La-Pd-Zn compound La₂PdZn₃ [Pmm2] by r2SCAN meta-GGA -> product of resistivity and electron mean free path along the least favourable axis 24.2 ×10⁻¹⁶ Ω m²
Pt-Zn compound Pt₃Zn₇ [C2/m] by r2SCAN meta-GGA -> product of resistivity and electron mean free path along the least favourable axis 11.7 ×10⁻¹⁶ Ω m²
cerium platinum silicide CePt₂Si₂ [P4/nmm] by r2SCAN meta-GGA -> product of resistivity and electron mean free path along the least favourable axis 28.2 ×10⁻¹⁶ Ω m²
lanthanum palladium antimonide LaPd₆Sb₃ [P1] by r2SCAN meta-GGA -> product of resistivity and electron mean free path along the least favourable axis 30.4 ×10⁻¹⁶ Ω m²
silver bismuth nickel telluride AgBiNiTe₃ [Pnma] by r2SCAN+rVV10 -> product of resistivity and electron mean free path along the least favourable axis 103 ×10⁻¹⁶ Ω m²
Ba-Ca compound BaCa [P4/nmm] by r2SCAN meta-GGA -> product of resistivity and electron mean free path along the least favourable axis 61.6 ×10⁻¹⁶ Ω m²
LiCaPb [P-6m2] by r2SCAN meta-GGA -> product of resistivity and electron mean free path along the least favourable axis 38.6 ×10⁻¹⁶ Ω m²
yttrium vanadium platinum silicide Y₂VPt₃Si₄ [P4̄m2] by r2SCAN meta-GGA -> product of resistivity and electron mean free path along the least favourable axis 151 ×10⁻¹⁶ Ω m²